First-principles data

According to r2SCAN+rVV10, orthorhombic Sr10Sb2Te7 (Cmcm, no. 63) has a shear modulus of 16 GPa and a Young's modulus of 41 GPa.
According to r2SCAN, trigonal Mg2ZnTe3O12 (P-31m, no. 162) has a shear modulus of 63 GPa and a Young's modulus of 160 GPa.
At the r2SCAN level, orthorhombic YIrSi (Pnma, no. 62) shows a shear modulus of 80 GPa and a Young's modulus of 205 GPa.
At the r2SCAN level, hexagonal Ba3Sc2Te2O12 (P-6m2, no. 187) shows a shear modulus of 24 GPa and a Young's modulus of 66 GPa.
According to r2SCAN+rVV10, Bi2SbTe3 (P-3m1) has a shear modulus of 20 GPa and a Young's modulus of 50 GPa.
According to r2SCAN, orthorhombic Ca7Bi2SiO6 (Cmcm, no. 63) has a shear modulus of 37 GPa and a Young's modulus of 92 GPa.
According to r2SCAN, RaSr2(O2)3 (P-1) has a shear modulus of 39 GPa and a Young's modulus of 100 GPa.
At the r2SCAN+rVV10 level, triclinic ScSiTeSe2 (P-1, no. 2) shows a shear modulus of 18 GPa and a Young's modulus of 44 GPa.